- an isolated pair of neutral Co and Ru atoms, lowest electronic state found, positive if the Ru end is positive: scalar-relativistic r2SCAN dipole moment at a separation of 0.3 Å -0.73 D, dipole moment at a separation of 0.35 Å 1.26 D, dipole moment at a separation of 0.4 Å 1.48 D, dipole moment at a separation of 0.45 Å 1.58 D, dipole moment at a separation of 0.5 Å 2.37 D, dipole moment at a separation of 0.6 Å 1.34 D